Calculated properties

When the Ni 2p core level of hexagonal SrNiO3 (P63/mmc) (reference: NiAl, in space group 221) is calculated with DFT (r2SCAN), the binding energy relative to the valence band maximum is 854.81 eV, the core-electron binding energy shift (ΔCEBE) is 2.01 eV, the initial-state shift is 1.09 eV and the BE shift due to core-hole screening is 0.93 eV. We ran DFT (r2SCAN) on the S 2p core level of 3R-WS2 (R3m) (reference: 2H-TaS2, in space group 194) and found that its binding energy relative to the valence band maximum is 162.10 eV, its core-electron binding energy shift (ΔCEBE) is 1.29 eV, its initial-state shift is 0.96 eV and its BE shift due to core-hole screening is 0.33 eV. When the V 2p3/2 core level of V$_{2}$MnBaK$_{2}$O$_{8}$ (P$\bar{3}$m1) is calculated with r²SCAN+U, the binding energy relative to the valence band maximum is 517.51 eV. When the O 1s core level of SrNb$_{2}$O$_{6}$ (strontium metaniobate) (P$\bar{3}$1m) is calculated with hybrid DFT (HSE06), the binding energy relative to the valence band maximum is 526.17 eV.